When a Si dangling bond (backed by two Ge and one Si) with added CH3 near the interface of HfO2/SiO2 on Si0.75Ge0.25(001) strained to Si (0.6 Å into the Si0.75Ge0.25 from interface 4, the lower (001) face of Si0.75Ge0.25 against SiO2) is calculated with HISS (remark: one site in one model; the site was built around H, so may be tight; a lower structure may be missing; not checked against measurements), the binding energy (positive if bound) relative to a free CH3 radical (charge 0 before and after) is 2.12 eV, the binding energy (positive if bound) relative to a free CH3 radical (Fermi level at the VBM of Si0.75Ge0.25) is 2.12 eV, the binding energy (positive if bound) relative to a free CH3 radical (Fermi level at mid-gap of Si0.75Ge0.25) is 2.12 eV and the binding energy (positive if bound) relative to a free CH3 radical (Fermi level at the CBM of Si0.75Ge0.25) is 1.76 eV.